Crystal; Symmetry; Functional; Energy separation between the two highest valence bands [eV]
BeInAlSe₄; I4̄; r2SCAN; 0.00
Sc₂(TeO₃)₃; P6₃/m; r2SCAN; 0.00
Cs₄Ag₂SbP; Amm2; r²SCAN+rVV10; 0.43
C₉H₁₃ClO₄; P2₁; r²SCAN+rVV10; 0.00